Computed values

r2SCAN gives an O dangling bond (backed by one Si) with added H near the interface of SiO2 on Si(001) (model 3) (5.4 Å into the amorphous SiO2 from interface 1) (remark: one site in one model; a lower structure may be missing; the same calculation in HSE06 missed its lab check) a binding energy (positive if bound) relative to interstitial H 5.4 Å into the amorphous SiO2 (Fermi level at the VBM of Si) of 3.50 eV, a binding energy (positive if bound) relative to interstitial H 5.4 Å into the amorphous SiO2 (Fermi level at mid-gap of Si) of 3.50 eV and a binding energy (positive if bound) relative to interstitial H 5.4 Å into the amorphous SiO2 (Fermi level at the CBM of Si) of 3.50 eV.